Calculated properties

La2OBr3 (space group C2/m); r²SCAN+rVV10; La 5d PDOS per atom integrated over occupied states: 1.5; occupied La 5d band center relative to the valence band maximum: -4.11 eV; La 4f PDOS per atom integrated over occupied states: 0.2; occupied La 4f band center relative to the valence band maximum: -3.50 eV; O 2p PDOS per atom integrated over occupied states: 4.7; occupied O 2p band center relative to the valence band maximum: -4.93 eV
ordered TiI1.5Br0.5 (space group Pmn21, #31); r²SCAN+U+rVV10; Ti 3d PDOS per atom integrated over occupied states: 2.7; occupied Ti 3d band center relative to the valence band maximum: -1.06 eV; I 5p PDOS per atom integrated over occupied states: 5.4; occupied I 5p band center relative to the valence band maximum: -2.95 eV; Br 4p PDOS per atom integrated over occupied states: 5.5; occupied Br 4p band center relative to the valence band maximum: -3.78 eV
SrMgAg2Al (space group I-4m2, #119); r2SCAN; Ag 4d PDOS per atom integrated over occupied states: 9.8; normalized first moment of the occupied Ag 4d projected density of states about EF: -5.35 eV; Al 3p PDOS per atom integrated over occupied states: 3.0; normalized first moment of the occupied Al 3p projected density of states about EF: -2.31 eV
GaTaO4 (space group Pnc2, #30); r2SCAN; O 2p PDOS per atom integrated over occupied states: 4.9; occupied O 2p band center relative to the valence band maximum: -2.59 eV
La2YScS4 (space group P2/m, #10); r2SCAN; S 3p PDOS per atom integrated over occupied states: 4.6; normalized first moment of the occupied S 3p projected density of states about EF: -5.03 eV
BaCoTe2O8 (space group C2/m, #12); r²SCAN+U; Ba 5p PDOS per atom integrated over occupied states: 5.9; occupied Ba 5p band center relative to the valence band maximum: -11.08 eV; Co 3d PDOS per atom integrated over occupied states: 7.1; occupied Co 3d band center relative to the valence band maximum: -2.18 eV; Te 5s PDOS per atom integrated over occupied states: 0.7; occupied Te 5s band center relative to the valence band maximum: -9.27 eV
Cs2AgNpI6 (space group P-3m1, #164); r²SCAN+U; Cs 5p PDOS per atom integrated over occupied states: 6.0; occupied Cs 5p band center relative to the valence band maximum: -8.20 eV; Ag 4d PDOS per atom integrated over occupied states: 9.9; occupied Ag 4d band center relative to the valence band maximum: -2.88 eV; Np 6d PDOS per atom integrated over occupied states: 2.0; Np 5f PDOS per atom integrated over occupied states: 4.2
C5H7Cl2NO2 (space group P21/c); r²SCAN+rVV10; C 2p PDOS per atom integrated over occupied states: 2.6; occupied C 2p band center relative to the valence band maximum: -5.20 eV; H 1s PDOS per atom integrated over occupied states: 0.5; occupied H 1s band center relative to the valence band maximum: -6.47 eV; O 2p PDOS per atom integrated over occupied states: 4.8; occupied O 2p band center relative to the valence band maximum: -4.45 eV
EuNiIO6 (space group P312, #149); r2SCAN; Eu 5d PDOS per atom integrated over occupied states: 1.0; normalized first moment of the occupied Eu 5d projected density of states about EF: -4.26 eV; Eu 4f PDOS per atom integrated over occupied states: 6.3; normalized first moment of the occupied Eu 4f projected density of states about EF: -1.08 eV; Ni 3d PDOS per atom integrated over occupied states: 8.2; normalized first moment of the occupied Ni 3d projected density of states about EF: -1.74 eV
DyAgSe2 (space group P212121); r2SCAN; Ag 4d PDOS per atom integrated over occupied states: 9.8; occupied Ag 4d band center relative to the valence band maximum: -3.58 eV; Dy 5d PDOS per atom integrated over occupied states: 1.8; Se 4p PDOS per atom integrated over occupied states: 4.8; occupied Se 4p band center relative to the valence band maximum: -2.68 eV
Cs3Ag2PdBr9 (space group P-3m1, #164); r²SCAN+rVV10; Br 4p PDOS per atom integrated over occupied states: 5.5; normalized first moment of the occupied Br 4p projected density of states about EF: -2.15 eV
Ag6PdF8 (space group P-31m, #162); r2SCAN; Ag 4d PDOS per atom integrated over occupied states: 9.9; occupied Ag 4d band center relative to the valence band maximum: -1.25 eV; Pd 4d PDOS per atom integrated over occupied states: 8.4; occupied Pd 4d band center relative to the valence band maximum: -1.96 eV; F 2p PDOS per atom integrated over occupied states: 5.7; occupied F 2p band center relative to the valence band maximum: -3.73 eV